Simulation summary

Within LDA, hexagonal LaSH (P-6m2) (at p = 6 GPa) is found to have a hole mass (harmonic mean over directions) of 0.377 m_e.

layered hexagonal MgMoN2 was studied in GGA-PBEsol, where its hole mass (harmonic mean over directions) equals 0.412 m_e.

tetragonal ScTaN2O (P4mm) (at p = 10 GPa) was studied in GGA-PBEsol (remark: doubtful), where its hole mass (harmonic mean over directions) equals 0.417 m_e.

trigonal Mg3Cd3Se5Te (P3m1) was studied in HLE16, where its hole mass (harmonic mean over directions) equals 0.536 m_e.

orthorhombic Mo2VReTe8 (Imm2) was studied in r²SCAN+rVV10 (remark: doubtful: two programs disagree under rev-vdW-DF2), where its hole mass (harmonic mean over directions) equals 1.840 m_e.

orthorhombic Al2STe2 (Imm2) was studied in HSE (remark: doubtful), where its hole mass (harmonic mean over directions) equals 0.579 m_e.

Within LDA, C2As2F12N2Te4 (P21/c) (remark: doubtful) is found to have a hole mass (harmonic mean over directions) of 3.968 m_e.

Within SCAN, rhombohedral SnPb3O6 (R3) is found to have a hole mass (harmonic mean over directions) of 1.163 m_e.